BiAg2SrBaSb (space group Imm2, orthorhombic) by DFT-PBEsol → formation energy per atom -0.70 eV per atom
TiAg2F6 (space group P-31m, trigonal) by DFT-HSE06 → calculated minimum direct band gap 4.465 eV
CdSiBr6 (space group R-3, rhombohedral) by MS2 → average volume per atom 27.2 Å³/atom
AlNb2Ti (space group P42/mmc, tetragonal) by DFT-HSE06 → formation energy per atom -0.23 eV per atom
AlPd3PtIr3 (space group C2/c, monoclinic) by PET-OMat-S (machine-learned potential) → lowest Γ-point phonon frequency excluding acoustic modes (imaginary reported as negative) 62.29 cm⁻¹
NdTe3 (space group Cmcm, orthorhombic) by r2SCAN+D3(BJ) → density of states within about 0.2 eV of the Fermi energy 0.262 states/eV per atom, spin polarization P close to the Fermi level 25.35 %, maximum site-projected spin moment 2.783 μB
PtNi2Cd4 (space group R-3m) by SevenNet-l3i5 (machine-learned potential) → B_0 82 GPa
BiIn2Au6 (space group C2/m, monoclinic) by DFT-PBEsol → formation energy per atom -0.05 eV per atom
GaCoRhHf (space group F-43m, cubic), shear strain of +2.4% between the [110] and [001] directions by DFT-r2SCAN → density of states within about 0.2 eV of the Fermi energy 0.280 states/eV per atom, average v_F 4.971 10⁵ m/s, spin polarization P close to the Fermi level 89.89 %, maximum site-projected spin moment 1.186 μB
Cd5SnS5Se (space group Cm) by DFT-PBEsol → average volume per atom 25.5 Å³/atom
AlNi2B2 (space group Cmmm, orthorhombic) by MACE-MPA-0 (machine-learned potential) → lowest Γ-point phonon frequency excluding acoustic modes (imaginary reported as negative) 102.1 cm⁻¹
Zr2HfSiO8 (space group Pmmn, orthorhombic) by DFT-r2SCAN → absorption edge at α = 10 μm⁻¹ 4.553 eV, spectral reflectance at 589 nm 13.39 %, index of refraction at 589 nm 2.155, k (589 nm) 0.000, index of refraction at 193 nm 2.205, k (193 nm) 0.939
K5AgO2Te (space group P4/mmm) by MACE-MPA-0 (machine-learned potential) (remark: without LO-TO splitting) → ω_max(Γ) 528 cm⁻¹
Cu4IrTi (space group F-43m, cubic), under biaxial strain of +2.4% in the (001) plane, other dimensions fixed by OFR2 → calculated bandgap energy 0.00 eV
AuBr3 (space group P21/c), on the lattice of AuCl3 by HSE06+D3(BJ) → electron band mass 0.71 m_e
La2Co (space group R-3m), on the lattice of La2Rh by vdW-DF-C09 → density of states within about 0.2 eV of the Fermi energy 1.065 states/eV per atom, average v_F 3.505 10⁵ m/s